First-principles data

amorphous HfO2 surface bearing 6.7 OH groups per nm², inhibitor layer of methanethiol (bound by MeSH + OH* → CH3S* + H2O), in-plane cell area 1.19 nm² by rev-vdW-DF2//r²SCAN+rVV10 (remark: r2SCAN+rVV10 missed its lab check on layers' densities and losses; one patch of a glass that a learned potential made) → saturation density of molecules, until sites are exhausted or further molecules bind over 0.5 eV more weakly than the first 3.3 molecules per nm²
the reaction W(cyclo[CCHCHCHCH])(Cp)* → W(Cp)* + cyclo[CCHCHCHCH]* on W(110) by optB88-vdW//rev-vdW-DF2 (remark: the same calculation in rev-vdW-DF2 missed its lab check) → activation energy from the adsorbed reactant 0.93 eV
amorphous In-Zn-O with In:Zn = 5:1, Zn atom (neighbours O at 1.94, 2.03 and 2.07 Å; H at 1.72 and 1.77 Å; nearest metal Zn at 2.82 Å; 1.72 Å from the defect) at an O vacancy holding two H (charge +1; as two H on metals; the missing O was bonded to 4 In and 1 Zn; nearest metals Zn at 1.9 Å, In at 2.4 Å, In at 2.6 Å, In at 2.8 Å and In at 2.8 Å) by HSE06 on r²SCAN geometries (remark: a learned potential made the glass; the structure isn't a minimum in HSE06; this form is never the stable one in HSE06) → s contribution to the local spin moment in the PAW sphere -0.013 electrons, spin-up minus spin-down p occupancy of the atom's PAW sphere -0.004 electrons, on-site d spin population (PAW sphere) 0.061 electrons
GaN, interstitial silver, lowest-energy structure taken separately for each charge by HSE06 (remark: not checked against measurements) → charge-state +1 relaxation volume, Fermi level pinned to the valence band edge 19.5 Å³, ΔV_rel (q = +1, E_F = E_C) 25.6 Å³, ∂E^f/∂ε_biax, (001) plane, tensile ε > 0, q = +1, E_F = VBM -323 meV/%, strain derivative of the defect formation energy for uniaxial stress along [100] (tensile strain positive), charge state +1, E_F at the VBM, minimum over defect orientations -115 meV/%, upper limit over orientations of the formation energy vs. tensile strain slope, uniaxial stress along [100], charge +1, Fermi energy at the valence band edge -99 meV/%
(111)Si/SiO2 structure, interstitial H (charge -1; 6.0 Å into the amorphous SiO2 from the interface; nearest its centre are H at 0.0 Å, Si at 1.5 Å and O at 2.2 Å) in a stack by PBEsol on HSE06 geometries (remark: atoms' shifts narrowly missed their lab check; one small model of the interface) → initial-state ΔBE(Si 2p) due to the defect (single atom, higher ΔBE of 2 site types 3.6 Å from defect center) -0.42 eV, defect-induced initial-state O 1s CLS of a single atom at 3.6 Å from the centre of the defect -0.50 eV, defect-induced initial-state O 1s CLS of a single atom at 3.7 Å from the centre of the defect -0.44 eV
bixbyite In2O3 (Ia-3), indium-site copper, indium site of point symmetry S6, charge-neutral, total spin moment 2 μ_B per defect, defect density 1e20 cm⁻³ by r²SCAN + T-matrix and Boltzmann transport (remark: this method missed its lab check; leaves out scattering by the defect's spin or reorientation) → average rate of phonon scattering by defects at 0.5 THz 0.011 ns⁻¹, average rate of phonon scattering by defects at 1 THz 0.15 ns⁻¹, average rate of phonon scattering by defects at 1.5 THz 0.69 ns⁻¹, average rate of phonon scattering by defects at 2 THz 2.1 ns⁻¹, average rate of phonon scattering by defects at 3 THz 22 ns⁻¹, average rate of phonon scattering by defects at 4 THz 33 ns⁻¹
VN (P-6m2), vacancy-mediated ruthenium diffusion, occupying the V lattice site, associated with a missing V atom by PBEsol on r²SCAN geometries (remark: not checked against measurements) → binding energy of the solute–vacancy pair (positive values mean binding) 0.48 eV
AuAl2 (Fm-3m), interstitial nitrogen, NH3 and H2 partial pressures of 1 bar each, compound formation neglected by r²SCAN+rVV10 on rescaled r²SCAN geometries (remark: not checked against measurements) → base-10 logarithm of the solid solubility of nitrogen at 100 °C in atoms per matrix atom -24.2, base-10 logarithm of the solid solubility of nitrogen at 400 °C in atoms per matrix atom -12.4, base-10 logarithm of the solid solubility of nitrogen at 800 °C in atoms per matrix atom -6.7
gaseous Mo(NtBu)Cl2, name: (tert-butylimido)dichloromolybdenum by ωB97M-V//ωB97X-D3(BJ) → energy of the optimised cation relative to the vertically ionised molecule -0.34 eV
H-covered Si(100)-p(2×1) with all dimers doubly occupied (one H per dimer Si), C atom (in C9H24HfN3; bonded to 2 H, N and C; one of 3 alike) of the adsorbed product of the step Si-H* + Hf(NEtMe)4 → Si-Hf(NEtMe)3* + HNEtMe, areal coverage of 0.85 per square nanometer by HSE06 ΔSCF on r²SCAN+rVV10 geometries (remark: its lab check passed, but had no case like this; the product may have lower forms) → E_B(C 1s) (adsorbate-free surface E_vac = 0, calibrated to one experimental line) 290.81 eV
GaAs (F-43m) with 6.25% of the As atoms replaced by N (1.4×10²¹ cm⁻³), regularly spaced neutral dopants, constrained to the pristine r2SCAN cell, no SO coupling by TASK on r²SCAN geometries (remark: not checked against measurements) → Ω_cell × rms electron–dopant matrix element M_kk′ for k and k′ 1.11 Å⁻¹ apart at 0.41 eV from the band edge 120 eV Å³
oxidation of the Ge–Ge bond in the germanium cluster model GeHF2–GeH3 by peracetic acid in aqueous solution, stepwise oxidative pathway, 1 M etchant, 3 added explicit waters by LC-ωPBE-D3(BJ)/SMD//B3LYP-D4 (remark: this method missed its lab check; the change with temperature is unreliable; ωB97M-V's barriers for Ge and SiGe are far above those from measured etch rates) → log10 of the Eyring rate constant per bond (s⁻¹) at 80 °C and 1 M etchant -9.1
SiO adsorbate on Rh(111) by optB88-vdW//rev-vdW-DF2 (remark: the same calculation in rev-vdW-DF2 missed its lab check on binding energies) → free energy of adsorption with harmonic vibrational contributions at 200 °C and 10 Pa -1.64 eV, free energy of adsorption with harmonic vibrational contributions at 300 °C and 10 Pa -1.41 eV, free energy of adsorption with harmonic vibrational contributions at 400 °C and 10 Pa -1.17 eV
gaseous CH2F, name: fluoromethyl radical by ωB97M-V without VV10//ωB97X-D3(BJ) → μ 1.30 D
gas-phase reaction Cu(nacnac)(PF3) → Cu(nacnac) + PF3, nacnac: N,N'-dimethyl-2,4-pentanediiminato by ωB97M(2)//PBE0-D3(BJ) (remark: this method missed its lab check) → bond-breaking enthalpy at 298 K 138.8 kJ/mol
the reaction IrCp(CO)2* + O* → IrCp(CO)* + CO2* on Ir(211) by harmonic transition-state theory on rev-vdW-DF2 (remark: this method missed its lab check on barriers; a lower path, on which other bonds change too, may exist; only an estimate, as no saddle converged) → log10 of the reverse rate constant in s⁻¹ at 300 °C, per site at unit coverages 0.4
amorphous SiO2 bearing 4.1 OH groups per square nanometer, C atom (in a molecule with no bond to the surface; bonded to 2 C and F; one of 2 alike) of intact adsorbed hexafluorobutadiene, areal coverage of 0.69 per square nanometer by r²SCAN+rVV10 (remark: one small patch, and a learned potential made the glass; the surface is metastable, as it has a lower form) → shortest C–C bond length 1.33 angstrom, maximum C–C bond length 1.43 angstrom, bond distance R(C–F) 1.36 angstrom, perpendicular height above the outermost heavy atom of the adsorbate-free substrate -0.6 angstrom
the gas-phase reaction BiF2 → BiF + F by r²SCAN-D4//PBE0-D3(BJ) (remark: not checked against measurements; spin-orbit coupling is treated only roughly) → bond-breaking enthalpy at 298 K 368.9 kJ/mol
Ag (Fm-3m), W substituting for Ag at the (111) coherent twin boundary by r2SCAN → magnetic moment of W at the site nearest the fault plane 2.22 μB, local magnetic moment on W in the bulk-like region away from the fault 2.10 μB
amorphous Al2O3 bearing 7.2 OH groups per square nanometer, surface Al atom (bonded to 4 O, and to C of the adsorbate; 1.5 Å below the adsorbate-free surface's top heavy atom) beside reacted InMe3 (split into C2H6In (on O) and CH3 (on Al)), areal coverage of 0.90 per square nanometer by r²SCAN on r²SCAN+rVV10 geometries (remark: one small patch, and a learned potential made the glass; the surface is metastable, as it has a lower form; other products may be lower) → net Bader charge of the aluminum atom in the ground state 2.46 e, final-state partial charge on Al from Bader analysis, including the charge of the core hole 2.75 e
β-Si3N4 (0001) surface with NH2 and NH densities of 6.0 and 6.0 nm⁻², respectively, reaction N-AlMe2* + NH3 + NH3 → N-AlMe(NH2)* + CH4 + NH3 (co-reactant's ligand exchange; following N-H* + AlMe3 → N-AlMe2* + CH4; the grafted Al is bonded to one N and two NH2 of the surface), in-plane supercell area 1.50 nm² by rev-vdW-DF2//r²SCAN+rVV10 (remark: r2SCAN+rVV10 missed its lab check on barriers) → energy barrier measured from the adsorbed state 1.38 eV, transition-state energy relative to the separated reactants 0.67 eV
S at the (10-12)[1-210] symmetric tilt grain boundary in hcp Ru, substituting for Ru 1.1 Å from the boundary plane, one solute atom per 0.69 nm² by r2SCAN (remark: this method missed its lab check) → energy of the segregated solute minus that of the solute on a substitutional site in bulk Ru -0.58 eV
Σ3 (111)/(111)[1-10] symmetric tilt GB of fcc Al by r2SCAN → largest cavity radius, center to nearest nucleus 2.00 angstrom
the aqueous equilibrium [Sn(H2O)5]²⁺ + NH2OH ⇌ [Sn(NH2OH)(H2O)5]²⁺, ligand, in any protonation state: hydroxylamine by LC-ωPBE-D3(BJ)/SMD//B3LYP-D4 with no outer waters (remark: the same calculation in ωB97M-V/SMD missed its lab check; the method's mean absolute error on like measurements is 8.8 log units) → log10 of the stability constant at 25 °C 3.6